Calculated properties

According to r2SCAN+rVV10, IrPS (Pca21) has a bulk modulus B_0 of 208 GPa. At the DFT (r2SCAN) level, Ba2CeNbN4 (P4/nmm) shows a bulk modulus B_0 of 91 GPa. According to DFT (r2SCAN), FeNi2Ir2 (R-3m) has a bulk modulus B_0 of 261 GPa. According to DFT (r2SCAN), LaScGe (P-62m) has a bulk modulus B_0 of 66 GPa. According to DFT (r2SCAN), MgMoB4 (Cmcm) has a bulk modulus B_0 of 236 GPa. At the r2SCAN+rVV10 level, Pt3Cu6Ge (Cmmm) shows a bulk modulus B_0 of 196 GPa. At the DFT (r2SCAN) level, Mg2Ni9O13 (Cm) shows a bulk modulus B_0 of 192 GPa. At the r2SCAN+D4 level, Sb8Te3 (R-3m) shows a bulk modulus B_0 of 33 GPa. At the r2SCAN+rVV10 level, Lu5Ag2Sb (I4/mcm) shows a bulk modulus B_0 of 73 GPa. According to DFT (r2SCAN), Fe4Ni5Al10 (P4/m) has a bulk modulus B_0 of 131 GPa. According to r2SCAN+rVV10, Cs7SbTe2 (Immm) has a bulk modulus B_0 of 12 GPa. According to DFT (r2SCAN), NaSr3Fe8As8 (C2/m) has a bulk modulus B_0 of 57 GPa.